## unmodified HfO2(001) in the monoclinic phase, ordered monolayer of the phosphonic acid C7H9O3P (R-PO(OH)2 → RPO3H* + H*, R = benzyl, H* on a surface anion), 2-molecule cell, 3.79 molecules/nm²
optB88-vdW on rev-vdW-DF2 geometries results
remark: not checked against measurements; the surface may rebuild to a lower form; includes a rearrangement of the surface
reaction energy per molecule (from the uncoated surface and the gas, negative if favourable): -4.01 eV

## bare Ru(0001), ordered monolayer of the amine C18H39N (R-NH2 → RNH2*, R = octadecyl), 5.29 molecules per nm², 1 per cell
optB88-vdW on rev-vdW-DF2 geometries results
remark: not checked against measurements
reaction energy per molecule (from the uncoated surface and the gas, negative if favourable): -2.97 eV

## (0001) face of bare titanium, ordered monolayer of the carboxylic acid C5H10O2 (R-COOH → RCOO* + ½ H2, R = butyl), 2-molecule cell, 3.85 molecules/nm²
r2SCAN+rVV10 on rev-vdW-DF2 geometries results
remark: not checked against measurements; r2SCAN+rVV10's magnetism here may be an artefact; a carboxylate has bent over, and binds through its carbon too; without spin, though the layer may be magnetic
reaction energy per molecule (from the uncoated surface and the gas, negative if favourable): -5.65 eV

## bare GaN(10-10), ordered monolayer of the phosphonic acid C6H2F5O3P (R-PO(OH)2 → RPO3H* + H*, R = pentafluorophenyl, H* on a surface anion), 4.06 molecules per nm², 2 per cell
optB88-vdW on rev-vdW-DF2 geometries results
remark: not checked against measurements; protons moved, so the layer isn't quite the equation's product
reaction energy per molecule (from the uncoated surface and the gas, negative if favourable): -4.94 eV

## uncoated rutile-phase TiO2(110), ordered monolayer of the phosphonic acid C7H9O3P (R-PO(OH)2 → RPO3H* + H*, R = benzyl, H* on a surface anion), 2-molecule cell, 3.49 molecules/nm²
r2SCAN+rVV10 on rev-vdW-DF2 geometries results
remark: not checked against measurements; sensitive to the slab's thickness; protons moved, so the layer isn't quite the equation's product
reaction energy per molecule (from the uncoated surface and the gas, negative if favourable): -2.92 eV

## uncoated rutile-phase SnO2(110), ordered monolayer of the thiol C7H8S (R-SH → RS* + H*, R = benzyl, H* on a surface anion), 2-molecule cell, 4.66 molecules/nm²
rev-vdW-DF2 results
remark: not checked against measurements; sensitive to the slab's thickness
reaction energy per molecule (from the uncoated surface and the gas, negative if favourable): -1.64 eV
reaction energy per area (from the uncoated surface and the gas, negative if favourable): -7.6 eV/nm²

## bare tetragonal SrTiO3(001), TiO2-ended, ordered monolayer of the carboxylic acid C19H38O2 (R-COOH → RCOO* + H*, R = octadecyl, H* on a surface anion), 3-molecule cell, 4.95 molecules/nm²
optB88-vdW on rev-vdW-DF2 geometries results
remark: not checked against measurements
reaction energy per molecule (from the uncoated surface and the gas, negative if favourable): -3.95 eV

## (111) face of bare nickel, ordered monolayer of the thiol C6H6S (R-SH → RS* + ½ H2, R = phenyl), 2-molecule cell, 3.85 molecules/nm²
r2SCAN+rVV10 on rev-vdW-DF2 geometries results
remark: not checked against measurements; a ring has leant over, and binds through its carbons
reaction energy per molecule (from the uncoated surface and the gas, negative if favourable): -2.22 eV

## (111) face of bare platinum, ordered monolayer of the sulfonic acid C6H6O3S (R-SO3H → RSO3* + ½ H2, R = phenyl), 1-molecule cell, 3.75 molecules/nm²
BEEF-vdW on rev-vdW-DF2 geometries results
remark: not checked against measurements; includes a rearrangement of the surface
reaction energy per molecule (from the uncoated surface and the gas, negative if favourable): -0.30 eV

## uncovered (10-10) surface of hexagonal wurtzite-type ZnO, ordered monolayer of the amine C18H39N (R-NH2 → RNH2*, R = octadecyl), 2-molecule cell, 3.98 molecules/nm²
BEEF-vdW on rev-vdW-DF2 geometries results
remark: not checked against measurements
reaction energy per molecule (from the uncoated surface and the gas, negative if favourable): -2.21 eV

## hexagonal La2O3, clean (0001) surface, ordered monolayer of the alcohol C4H10O (R-OH → RO* + H*, R = butyl, H* on a surface anion), 2-molecule cell, 2.99 molecules/nm²
r2SCAN+rVV10 on rev-vdW-DF2 geometries results
remark: not checked against measurements; includes a rearrangement of the surface
reaction energy per molecule (from the uncoated surface and the gas, negative if favourable): -1.59 eV

## bare Cu(100), ordered monolayer of the sulfonic acid C4H10O3S (R-SO3H → RSO3* + ½ H2, R = butyl), 4.51 molecules per nm², 2 per cell
BEEF-vdW on rev-vdW-DF2 geometries results
remark: not checked against measurements
reaction energy per molecule (from the uncoated surface and the gas, negative if favourable): -1.23 eV
work function of the uncoated surface: 4.73 eV

## bare TiN(100), ordered monolayer of the phosphonic acid C11H25O4P (R-PO(OH)2 → RPO3H* + ½ H2, R = 11-hydroxyundecyl), 3.74 molecules per nm², 1 per cell
rev-vdW-DF2 results
remark: not checked against measurements
reaction energy per molecule (from the uncoated surface and the gas, negative if favourable): -3.98 eV
reaction energy per area (from the uncoated surface and the gas, negative if favourable): -14.9 eV/nm²
work function of the uncoated surface: 3.20 eV

## clean MgO(100) surface, ordered monolayer of the sulfonic acid C10H5F17O3S (R-SO3H → RSO3* + H*, R = 1H,1H,2H,2H-perfluorodecyl, H* on a surface anion), 2-molecule cell, 3.79 molecules/nm²
r2SCAN+rVV10 on rev-vdW-DF2 geometries results
remark: not checked against measurements
reaction energy per molecule (from the uncoated surface and the gas, negative if favourable): -3.25 eV

## diamond(111), with one H on each top C atom, ordered monolayer of the alkyne C12H5F17 (C-H* + R-C≡CH → C-CH=CHR*, R = 1H,1H,2H,2H-perfluorodecyl), 3.04 molecules per nm², 1 per cell
r2SCAN+rVV10 on rev-vdW-DF2 geometries results
remark: not checked against measurements
reaction energy per molecule (from the uncoated surface and the gas, negative if favourable): -2.13 eV

## Ge(111) surface whose outermost atoms are each bonded to one terminal H, ordered monolayer of the alkyne C12H5F17 (Ge-H* + R-C≡CH → Ge-CH=CHR*, R = 1H,1H,2H,2H-perfluorodecyl), 1-molecule cell, 2.41 molecules/nm²
BEEF-vdW on rev-vdW-DF2 geometries results
remark: not checked against measurements
reaction energy per molecule (from the uncoated surface and the gas, negative if favourable): -2.46 eV

## bare AlN(10-10), ordered monolayer of the thiol C11H22S (R-SH → RS* + H*, R = undec-10-enyl, H* on a surface anion), 2.59 molecules per nm², 2 per cell
r2SCAN+rVV10 on rev-vdW-DF2 geometries results
remark: not checked against measurements
reaction energy per molecule (from the uncoated surface and the gas, negative if favourable): -3.98 eV

## (111) face of bare aluminum, ordered monolayer of the carboxylic acid C13H26O2 (R-COOH → RCOO* + ½ H2, R = dodecyl), 1-molecule cell, 3.63 molecules/nm²
r2SCAN+rVV10 on rev-vdW-DF2 geometries results
remark: not checked against measurements; a thicker slab binds a little more weakly
reaction energy per molecule (from the uncoated surface and the gas, negative if favourable): -2.69 eV

## (110) face of bare niobium, ordered monolayer of the carboxylic acid C19H38O2 (R-COOH → RCOO* + ½ H2, R = octadecyl), 1-molecule cell, 4.34 molecules/nm²
BEEF-vdW on rev-vdW-DF2 geometries results
remark: not checked against measurements; a carboxylate has bent over, and binds through its carbon too
reaction energy per molecule (from the uncoated surface and the gas, negative if favourable): -3.88 eV

## α-quartz SiO2(10-10) with 7.6 vicinal silanols per nm², ordered monolayer of the aminosilane C8H21NSi (O-H* + R-SiMe2(NMe2) → O-SiMe2R* + HNMe2, R = butyl), 2-molecule cell, 2.55 molecules/nm²
optB88-vdW on rev-vdW-DF2 geometries results
remark: not checked against measurements
reaction energy per molecule (from the uncoated surface and the gas, negative if favourable): -1.16 eV

## clean NiAl(110) surface, ordered monolayer of the carboxylic acid C12H24O3 (R-COOH → RCOO* + ½ H2, R = 11-hydroxyundecyl), 1-molecule cell, 4.33 molecules/nm²
BEEF-vdW on rev-vdW-DF2 geometries results
remark: not checked against measurements
reaction energy per molecule (from the uncoated surface and the gas, negative if favourable): -2.20 eV
work function of the uncoated surface: 4.93 eV

## bare CoSi2(111), ending in a Si-Co-Si trilayer, ordered monolayer of the carboxylic acid C9H18O2 (R-COOH → RCOO* + ½ H2, R = octyl), 5.47 molecules per nm², 2 per cell
optB88-vdW on rev-vdW-DF2 geometries results
remark: not checked against measurements; includes a rearrangement of the surface
reaction energy per molecule (from the uncoated surface and the gas, negative if favourable): -1.24 eV

## bare monoclinic ZrO2(-111), ordered monolayer of the alcohol C10H5F17O (R-OH → RO* + H*, R = 1H,1H,2H,2H-perfluorodecyl, H* on a surface anion), 3.38 molecules per nm², 3 per cell
rev-vdW-DF2 results
remark: not checked against measurements; protons moved, so the layer isn't quite the equation's product
reaction energy per molecule (from the uncoated surface and the gas, negative if favourable): -1.91 eV
reaction energy per area (from the uncoated surface and the gas, negative if favourable): -6.5 eV/nm²

## clean RuAl(110) surface, ordered monolayer of the thiol C12H10S (R-SH → RS* + ½ H2, R = biphenyl-4-yl), 2-molecule cell, 3.99 molecules/nm²
optB88-vdW on rev-vdW-DF2 geometries results
remark: not checked against measurements; r2SCAN+rVV10's magnetism here may be an artefact
reaction energy per molecule (from the uncoated surface and the gas, negative if favourable): -2.90 eV

## bare Ag(111), ordered monolayer of the thiol C7H8S (R-SH → RS* + ½ H2, R = benzyl), 3.47 molecules per nm², 1 per cell
rev-vdW-DF2 results
remark: not checked against measurements; without the metal adatoms that real thiolates bind
reaction energy per molecule (from the uncoated surface and the gas, negative if favourable): -1.01 eV
reaction energy per area (from the uncoated surface and the gas, negative if favourable): -3.5 eV/nm²

## bare WC(0001), ending in W, ordered monolayer of the phosphonic acid C6H7O3P (R-PO(OH)2 → RPO3H* + ½ H2, R = phenyl), 3.42 molecules per nm², 1 per cell
rev-vdW-DF2 results
remark: not checked against measurements
reaction energy per molecule (from the uncoated surface and the gas, negative if favourable): -2.90 eV
reaction energy per area (from the uncoated surface and the gas, negative if favourable): -9.9 eV/nm²
work function of the uncoated surface: 5.10 eV

## (0001) face of bare cobalt, ordered monolayer of the phosphonic acid C10H6F17O3P (R-PO(OH)2 → RPO3* + H2, R = 1H,1H,2H,2H-perfluorodecyl), 1-molecule cell, 3.17 molecules/nm²
BEEF-vdW on rev-vdW-DF2 geometries results
remark: not checked against measurements
reaction energy per molecule (from the uncoated surface and the gas, negative if favourable): -1.61 eV
work function of the uncoated surface: 5.14 eV

## (111) face of bare rhodium, ordered monolayer of the carboxylic acid C12H24O3 (R-COOH → RCOO* + ½ H2, R = 11-hydroxyundecyl), 2-molecule cell, 4.6 molecules/nm²
BEEF-vdW on rev-vdW-DF2 geometries results
remark: not checked against measurements
reaction energy per molecule (from the uncoated surface and the gas, negative if favourable): -1.26 eV
work function of the uncoated surface: 5.36 eV

## clean TiC(100) surface, ordered monolayer of the phosphonic acid C8H19O3P (R-PO(OH)2 → RPO3H* + ½ H2, R = octyl), 2-molecule cell, 4.29 molecules/nm²
rev-vdW-DF2 results
remark: not checked against measurements
reaction energy per molecule (from the uncoated surface and the gas, negative if favourable): -2.34 eV
reaction energy per area (from the uncoated surface and the gas, negative if favourable): -10.0 eV/nm²
work function of the uncoated surface: 4.71 eV

## bare Mo(110), ordered monolayer of the phosphonic acid C11H26NO3P (R-PO(OH)2 → RPO3H* + ½ H2, R = 11-aminoundecyl), 4.77 molecules per nm², 1 per cell
r2SCAN+rVV10 on rev-vdW-DF2 geometries results
remark: not checked against measurements
reaction energy per molecule (from the uncoated surface and the gas, negative if favourable): -4.06 eV
work function of the uncoated surface: 4.76 eV

## 4H-SiC(0001), with one OH on each top Si atom, ordered monolayer of the silanetriol C6H8O3Si (O-H* + R-Si(OH)3 → O-Si(OH)2R* + H2O, R = phenyl), 4.88 molecules per nm², 2 per cell
rev-vdW-DF2 results
remark: not checked against measurements; on the hexagonally stacked one of this polytype's two terraces; the silanes aren't cross-linked
reaction energy per molecule (from the uncoated surface and the gas, negative if favourable): 0.29 eV
reaction energy per area (from the uncoated surface and the gas, negative if favourable): 1.4 eV/nm²

## (110) face of bare tantalum, ordered monolayer of the phosphonic acid C2H7O3P (R-PO(OH)2 → RPO3H* + ½ H2, R = ethyl), 2-molecule cell, 5.21 molecules/nm²
optB88-vdW on rev-vdW-DF2 geometries results
remark: not checked against measurements
reaction energy per molecule (from the uncoated surface and the gas, negative if favourable): -3.20 eV